intermetallic La3Sn4 (Cmcm)
functional: DFT (PBE)
N(E) within ~0.4 eV of E_F: 0.527 states/eV per atom

Nb2MoReS8 (niobium molybdenum rhenium sulfide) (Pmm2)
functional: PBE+D3(BJ)
N(E) within ~0.4 eV of E_F: 0.246 states/eV per atom

intermetallic RhCo11 (Pmm2), at p = 15 GPa
functional: DFT-LDA
N(E) within ~0.4 eV of E_F: 1.356 states/eV per atom
spin polarisation near the Fermi level: 3.83 %
maximum spin magnetic moment on a single atom: 1.514 μ_B

Fe2PBr (P4mm), spins alternating (001) planes
functional: PBE+D3(BJ)
N(E) within ~0.4 eV of E_F: 0.748 states/eV per atom
maximum spin magnetic moment on a single atom: 2.164 μ_B
total energy with respect to the ferromagnetically initialised solution: 17.00 meV per Fe atom

As4SeS (Pc), at p = 2 GPa
functional: r2SCAN+D3(BJ)
N(E) within ~0.4 eV of E_F: 0.298 states/eV per atom

WNb3S8 (P-6m2), +2% biaxial strain in the (0001) plane, other dimensions held
functional: LDA (VWN)
remark: doubtful
N(E) within ~0.4 eV of E_F: 0.529 states/eV per atom

VCo2PtSi2 (vanadium cobalt platinum silicide) (P2_1/m)
functional: DFT (PBEsol)
N(E) within ~0.4 eV of E_F: 0.875 states/eV per atom

ZrVTa2Ti2C6 (P3m1), biaxial ε_∥ = -3%, (0001) plane
functional: LDA (VWN)
N(E) within ~0.4 eV of E_F: 0.305 states/eV per atom